compound & symmetry & case & theory & remark & midgap formation energy [eV] \\
\hline
beta-cadmium diphosphide & P4₃2₁2 & As_P, Wyckoff site 8b, x = 0.19, y = 0.71, z = 0.43, growth conditions minimizing the defect formation energy & r2SCAN with HSE06 band edges & - & 0.12 \\
zirconium disulfide & P6₃mc & Sᵢ, in the growth limit that most favours this defect & r2SCAN+rVV10 with HSE06 band edges & - & 1.34 \\
RbZn(HSeO₃)₂Cl & P2/c & Ba_Rb, in the growth limit that most favours this defect & r2SCAN with HSE06 band edges & further charges may be stable & 1.09 \\
Ag₇PS₆ & P2₁3 & Cd_Ag, Wyckoff site 12b, x = 0.02, y = 0.35, z = 0.32, growth conditions minimizing the defect formation energy & r2SCAN with HSE06 band edges & further charges may be stable & 0.29 \\